{"formula": "3C polytype of SiC (F-43m) in which zinc substitutes for 1.56% of the silicon atoms (7.6×10²⁰ dopants per cm³)", "case": "periodically doped with neutral impurities, r2SCAN cell parameters from before doping, excluding SOC", "xc": "r2SCAN", "remark": "not checked against measurements; the valence band edge is ill-defined", "theoretical mean position of the second-lowest minority-spin-channel impurity band within the gap with respect to the valence-band top [eV]": 0.49, "theoretical onset of the second-lowest minority-spin impurity band within the bandgap above E_VBM [eV]": 0.39, "theoretical upper edge of the second-lowest minority-spin in-gap impurity band relative to the VBM [eV]": 0.58, "occupation fraction of the 2nd-lowest minority-spin gap-state band [%]": 4, "on-site Zn weight of the second-lowest spin-minority impurity band within the band gap [%]": 15, "contribution of the neighbors of Zn to the second-lowest minority-spin impurity band in the gap [%]": 37}
{"formula": "α-cristobalite SiO2(101) with 4.9 single silanols per nm²", "case": "reaction Al-O-H* + Sn(NMe2)4 → Al-O-Sn(NMe2)3* + HNMe2 (next cycle's ligand exchange; following O-H* + AlMe3 → O-AlMe2* + CH4 and then O-AlMe2* + H2O → O-AlMe(OH)* + CH4 and then O-AlMe(OH)* + H2O → O-Al(OH)2* + CH4; the grafted Al is bonded to one O and one OH of the surface), 1.63 nm² cell", "xc": "r²SCAN+rVV10", "remark": "the starting surface has a lower form", "ZPE correction to the activation energy relative to the adsorbed state [eV]": -0.09, "ZPE correction to the TS energy (relative to separated reactants) [eV]": -0.05, "ΔZPE (separated reactants → separated products) [eV]": 0.03}
{"formula": "B-O bond-breaking reaction in wet etching of borosilicate glass (modeled as a B(OH)2-OSi(OH)3 cluster) by aqueous HF", "case": "1 additional explicit water molecule(s), etchant 1 mol/L, associative pathway", "xc": "LC-ωPBE-D3(BJ)/SMD//B3LYP-D4", "remark": "this method missed its lab check; the change with temperature is unreliable", "log10 k (Eyring, per bond, k in s⁻¹, 80 °C, 1 M etchant)": 1.3}
{"formula": "reaction (Cp)* → CHCHCHCHCH* on Si-terminated Mo5Si3(110)", "xc": "rev-vdW-DF2", "r‡(C–C), breaking bond [angstrom]": 2.09, "magnitude of the imaginary frequency at the transition state in the rigid-slab approximation [cm-1]": 361, "q_Bader(ads) at the TS [e]": -1.63, "ZPE difference between transition state and initial state [eV]": -0.08}